First-principles data

With BEEF-vdW, we obtain for the (100) surface of In4GaAsSb4 in Imm2, #44 (9.0 Å thin film) an ionization energy of 4.77 eV.
With r²SCAN+rVV10, we obtain for the (010) surface of laurionite-type HPbOI (6.3 Å thin film) an ionization energy of 5.69 eV.
Calculations on a sheet of Bi2In2Sb2Te9 with vdW-DF-cx yield an ionization energy of 5.13 eV.
Calculations on the (001) surface of α-cristobalite BeF2 in P41212 (6.6 Å film) with r²SCAN yield an ionization energy of 9.82 eV.
With r²SCAN+rVV10, we obtain for the (010) surface of Y3Sc2AlN6 in C2/m (9.8 Å film) an ionization energy of 3.17 eV.
Calculations on the (010) surface of Ba2CN2Br2 in C2/m (11.5 Å film) with r²SCAN yield an ionization energy of 4.69 eV.
Calculations on a (11-20) film of RbBS2 (about 8 Å thick) with GGA-PBEsol yield an ionization energy of 4.06 eV.
Calculations on an isolated sheet of W5S7Se3 with LDA (remark: doubtful) yield an ionization energy of 5.66 eV.